First-principles data

Ga4NP3 (11-20) (space group P3m1) (3.7 Å thick film) was studied in DFT-PBEsol, where its CBM depth below vacuum equals 3.49 eV.
The neutral tellurium vacancy in Ag3Te (space group C2/m) (32-site supercell) was studied in DFT-PBEsol, where its DOS within ~0.4 eV of EF equals 0.238 states/eV per atom.
The (110) surface of WAu (space group Pm-3m) (4.5 Å film) was studied in DFT-r2SCAN, where its work function equals 4.98 eV.
CuPd (11-20) (space group R-3m) (9.4 Å thick film) was studied in DFT-PBEsol, where its work function equals 4.70 eV.
cobalt arsenic sulfide (010) (space group Pmn2_1) (18.1 Å thick film) was studied in HISS, where its calculated band gap equals 0.00 eV. Measurements on bulk CoAsS (cobaltite, Pca21) find a band gap of 0.75 eV (298 K).
GaIrGe2 (001) (space group Cmcm) (11.7 Å thick film) was studied in DFT-r2SCAN, where its surface energy γ equals 0.80 J m-2.
Within PBEsol+DMFT, arsenic replacing sulfur (4-fold site) in MnSc2S4 (space group C2/m) (1-in-16 replacement) is found to have a max. long-lived d moment (PM state) of 4.740 Bohr magnetons and a max. instantaneous d moment of 4.768 Bohr magnetons.
As substituting for Sb in Mg2Pt5Sb (space group Pbam) (1 in 4) was studied in DFT-r2SCAN, where its a-axis length equals 5.654 Å, its lattice constant b equals 11.07 Å, its unit-cell edge length c equals 4.030 Å, its mean dopant–neighbour distance over the 12 closest atoms equals 2.820 Å and its per-atom volume change ΔV/V0 equals -1.080 %.
Within DFT-r2SCAN, Rh3S8 (space group R-3) is found to have a calculated density of 5.112 g cm⁻³, an average nearest-neighbor distance of 2.174 Å and a Rh–neighbour distance averaged over the 6 closest atoms of 2.391 Å.
Within DFT-HSE06, aluminum replacing silicon (site 5 of 6) in VTi3Si8 (space group C2) (1-in-24 replacement) is found to have a DOS within ~0.4 eV of EF of 0.225 states/eV per atom.
Within DFT-PBEsol, SnPdAg2F8 (110) (space group P-1) (11.2 Å thick film) is found to have a surface energy γ of 0.08 J m-2.
Within DFT-r2SCAN, the (11-20) surface of Zr6InC (space group R-3) (12.8 Å film) is found to have a work function of 3.47 eV.
InCuLu (10-10) (space group P-62m) (6.3 Å thick film) was studied in DFT-r2SCAN, where its average nearest-neighbor distance equals 2.739 Å, its film thickness measured between the outermost atomic centers equals 4.820 Å and its minimum distance between any two atoms equals 2.671 Å.
Phosphorus replacing tellurium (site 2 of 4) in Sb6S2Te7 (space group C2/m) (1-in-21 replacement) was studied in DFT-PBEsol (remark: doubtful), where its substitution energy equals 0.82 eV.
CeOBiS2 (100) (space group P4/nmm) (8.1 Å thick film) was studied in vdW-DF2, where its net spin moment equals 0.13 μB per atom.
TaHfSSe3 (space group Pm) was studied in DFT-r2SCAN (remark: doubtful: it includes the strain energy of another functional's geometry), where its formation enthalpy equals -1.27 eV atom⁻¹.
Ni substituting for Cu (site 3 of 3) in Mg3IrCu2 (space group P-3m1) (1 in 12) was studied in optB88-vdW, where its DOS within ~0.4 eV of EF equals 0.346 states/eV per atom.
Within DFT-r2SCAN, ordered Ta0.5Nb0.5C (100) (space group P4/nmm) (9.4 Å thick film) is found to have a calculated band gap of 0.00 eV.
Within DFT-PBEsol, Zn6CuPtBa2 (10-10) (space group R-3m) (7.6 Å thick film) is found to have a DOS within ~0.2 eV of EF of 0.569 states/eV per atom.
GaMn2Mo (space group P4/mmm) was studied in DFT-PBEsol, where its DOS within ~0.2 eV of EF equals 0.937 states/eV per atom, its average electron speed at the Fermi level equals 2.002 10⁵ m/s, its spin polarisation near the Fermi level equals -54.47 % and its maximum site-projected spin moment equals 0.404 Bohr magnetons.
Zn2Ca2AsPH2 (space group Cm) was studied in DFT-r2SCAN (remark: doubtful), where its conduction-band effective mass equals 0.41 mₑ.
Within TASK, tantalum replacing molybdenum in monoclinic zinc molybdenum oxide (1-in-4 replacement) is found to have a net spin magnetisation per cell of 1 Bohr magnetons and a maximum site-projected spin moment of 0.106 Bohr magnetons.
Within DFT-r2SCAN, OsLi4H6 (space group R-3c) is found to have a calculated largest spacing between adjacent energy levels near the Fermi level of 3.180 eV and a calculated energy of the lowest unoccupied state relative to the highest occupied state of 3.180 eV.
Gallium replacing silicon in Ge5Si (space group P31m) (1-in-6 replacement) was studied in rev-vdW-DF2 (remark: doubtful), where its substitution energy equals -0.10 eV.
The neutral calcium vacancy (16-fold site) in AlCu2Ni6Ca3 (space group C2/m) (36-site supercell) was studied in DFT (LDA), where its DOS within ~0.4 eV of EF equals 0.707 states/eV per atom.
Tin replacing gallium (site 1 of 3) in Ga5InP4As2 (space group C222) (1-in-10 replacement) was studied in DFT-HSE06 (remark: doubtful: it includes the strain energy of another functional's geometry), where its substitution energy equals 1.97 eV.
BaPd2Zn2 (space group Fmmm) was studied in DFT-PBEsol, where its DOS within ~0.4 eV of EF equals 0.397 states/eV per atom, its Poisson's ratio (Voigt–Reuss–Hill average) equals 0.388, its vL (polycrystal) equals 3.252 km s⁻¹, its vt (polycrystal) equals 1.392 km s⁻¹ and its θD from elastic constants equals 172.2 K.
Within PET-MAD-S 1.6 (machine-learned potential), the neutral titanium vacancy (10-fold site) in Ti3Te2 (space group I4/mmm) (45-atom simulation cell, Ti-rich chemical potentials) (remark: doubtful: it includes the strain energy of another functional's geometry) is found to have an E_form of 2.52 eV.
S substituting for O (3-fold site) in CaH12O6Cl2 (space group P321) (1 in 12) was studied in DFT-HSE06, where its calculated largest spacing between adjacent energy levels near the Fermi level equals 5.754 eV and its calculated energy of the lowest unoccupied state relative to the highest occupied state equals 5.754 eV.
Within DFT-r2SCAN, AgRhSr4 (space group C2/c) is found to have an a-axis length of 9.975 Å, a lattice constant b of 14.60 Å, a unit-cell edge length c of 7.003 Å, a calculated density of 4.386 g cm⁻³, an average nearest-neighbor distance of 3.149 Å and a conventional unit-cell parameter β of 123.5 degrees.
Within DFT-PBEsol, Sc3Cu3SiSe8 (space group P-4) is found to have a formation enthalpy of -0.82 eV atom⁻¹.
The (001) surface of CrBr2 (space group P42/mnm) (7.5 Å film) was studied in PBEsol+U, where its maximum site-projected spin moment equals 3.950 Bohr magnetons.